Computed values

According to r2SCAN+rVV10, In2TaCl6 in I4/mmm has a VB1–VB2 splitting in the spin channel of the VBM of 2.31 eV.
According to DFT (r2SCAN), Al1 Cu1 O6 Te1 in P4_2nm has a VB1–VB2 splitting in the spin channel of the VBM of 0.37 eV.
At the r2SCAN+rVV10 level, BaGdCuSe2S in Cmcm shows a VB1–VB2 splitting in the spin channel of the VBM of 0.05 eV.
According to r2SCAN+rVV10, Gd1 Si1 Te3 in R-3 has a VB1–VB2 splitting in the spin channel of the VBM of 0.00 eV.
At the DFT (r2SCAN) level, TlCeP2S6 in P21/c shows a VB1–VB2 splitting in the spin channel of the VBM of 0.00 eV and an energy separation between the spin-up and spin-down valence-band maxima of 0.84 eV.
According to r2SCAN+U, Cr1 Gd1 O4 Sr1 in I4mm has a VB1–VB2 splitting in the spin channel of the VBM of 0.30 eV.
At the r2SCAN+rVV10 level, Rb3KNp2Se6 in C2/m shows a VB1–VB2 splitting in the spin channel of the VBM of 0.07 eV.
According to r2SCAN+U, Cs1 Fe1 O7 P2 in P2_1/c has a VB1–VB2 splitting in the spin channel of the VBM of 0.00 eV.
At the DFT (r2SCAN) level, O6 Sb1 Sr1 Te1 in P-31c shows a VB1–VB2 splitting in the spin channel of the VBM of 0.00 eV.
At the r2SCAN+rVV10 level, CH7ClCuN2O6 in Pnma shows a VB1–VB2 splitting in the spin channel of the VBM of 0.00 eV.
According to r2SCAN+rVV10, C26H34N8NiO6S2 in P-1 has a VB1–VB2 splitting in the spin channel of the VBM of 0.44 eV and an energy separation between the spin-up and spin-down valence-band maxima of 0.34 eV.
According to DFT (r2SCAN), Ba3 Mg1 O9 Pu2 in P-3m1 has a VB1–VB2 splitting in the spin channel of the VBM of 0.01 eV.
According to DFT (r2SCAN), F3 O2 Tc2 in C2/c has a VB1–VB2 splitting in the spin channel of the VBM of 0.00 eV.
At the r2SCAN+U level, Fe1 In2 O6 Sc1 in R3 shows a VB1–VB2 splitting in the spin channel of the VBM of 0.02 eV.
According to r2SCAN+U, Mg4CoO5 in P-1 has a VB1–VB2 splitting in the spin channel of the VBM of 0.01 eV.
According to r2SCAN+U+rVV10, Cl9 Cs3 Mn2 Zn1 in R3m has a VB1–VB2 splitting in the spin channel of the VBM of 0.01 eV.
At the r2SCAN+U level, Bi2 Co1 Ga1 O6 in Cm shows a VB1–VB2 splitting in the spin channel of the VBM of 0.09 eV.
According to DFT (r2SCAN), Ca1 Np2 O8 Sr1 in P2/c has a VB1–VB2 splitting in the spin channel of the VBM of 0.00 eV.
At the DFT (r2SCAN) level, Cs1 Gd1 O2 in P6_3/mmc shows a VB1–VB2 splitting in the spin channel of the VBM of 0.00 eV.
According to r2SCAN+U+rVV10, Cs4FeO3 in P-1 has a VB1–VB2 splitting in the spin channel of the VBM of 0.01 eV.
At the r2SCAN+U level, SrAcCrO4 in I4mm shows a VB1–VB2 splitting in the spin channel of the VBM of 0.25 eV.
At the r2SCAN+rVV10 level, Br1 Np1 O1 in R-3m shows a VB1–VB2 splitting in the spin channel of the VBM of 0.01 eV.
According to DFT (r2SCAN), Cu1 F6 Sn1 in P-1 has a VB1–VB2 splitting in the spin channel of the VBM of 0.81 eV.
At the r2SCAN+U+rVV10 level, Cl1 Co1 Mo1 O4 in P4/nmm shows a VB1–VB2 splitting in the spin channel of the VBM of 0.01 eV.
According to r2SCAN+U, Bi1 Cr1 O3 in Pnma has a VB1–VB2 splitting in the spin channel of the VBM of 0.00 eV.
At the DFT (r2SCAN) level, Cl2 Eu7 H12 in P-6 shows a VB1–VB2 splitting in the spin channel of the VBM of 0.00 eV.
At the r2SCAN+rVV10 level, MnAu2(CN)8·8H2O in P-1 shows a VB1–VB2 splitting in the spin channel of the VBM of 0.13 eV and an energy separation between the spin-up and spin-down valence-band maxima of 2.68 eV.
At the r2SCAN+rVV10 level, C30H24CoN4O14 in P-1 shows a VB1–VB2 splitting in the spin channel of the VBM of 0.08 eV and an energy separation between the spin-up and spin-down valence-band maxima of 0.44 eV.
At the r2SCAN+U level, Sr3FeMoO7 in I4mm shows a VB1–VB2 splitting in the spin channel of the VBM of 1.07 eV.
According to r2SCAN+U+rVV10, Br6 Fr2 Mn1 in Fm-3m has a VB1–VB2 splitting in the spin channel of the VBM of 0.00 eV.
At the DFT (r2SCAN) level, Al1 Gd3 O6 in Cmc2_1 shows a VB1–VB2 splitting in the spin channel of the VBM of 0.00 eV.
At the r2SCAN+U level, Ni2 O8 Te3 in C2/c shows a VB1–VB2 splitting in the spin channel of the VBM of 0.00 eV.